Computed values

With r²SCAN+rVV10, we obtain for the reaction Si-Si + NH3 → Si-NH2 + H-Si of one molecule with one Si-Si bond in hydrogenated a-Si containing 10 atomic percent hydrogen (represented by H12Si108) (at one 2.33 Å bond picked as typical, with the attacked Si bonded to 4 Si, and the leaving Si to 4 Si at angles of 98°, 99° and 102° to the bond) (remark: this method missed its lab check on reaction energies; a learned potential made the glass; other bonds change too; some cells of the glass have a lower form) a reaction energy (from the free gas and the empty glass, negative if favourable) of 1.42 eV.
Calculations on the reaction Si-O + HF → Si-F + H-O of one molecule with one Si-O bond in fluorosilicate glass (SiOF) with 7% F (modelled as Si36F8O68) (at one 1.63 Å bond picked for a low product, with the attacked Si bonded to 4 O, and the leaving O to 2 Si at an angle of 123° to the bond, with the molecule beside it, before it reacts) with r²SCAN+rVV10 (remark: the glass is a bond-switching model) yield a Bader charge of the attacked Si of 3.26 e, a Bader charge of the leaving O of -1.63 e, a Bader charge of the molecule's F of -0.80 e and a Bader charge of the transferred H of 0.76 e.